Computed values

We ran r²SCAN on ErMn4Fe2Sn6 (space group Cmm2) (remark: 4f moments left out) and found that its largest atomic moment is 3.64 μB, its magnetisation is 0.00 T, its size of the spin polarisation at Fermi level is 0.00 % and its lead of parallel spins over the best other order is -16 meV per magnetic atom.

We ran r²SCAN on Sc2O (space group P42/mnm) and found that its largest atomic moment is 0.09 μB, its magnetisation is 0.00 T, its size of the spin polarisation at Fermi level is 0.00 % and its lead of parallel spins over the best other order is -7 meV per magnetic atom.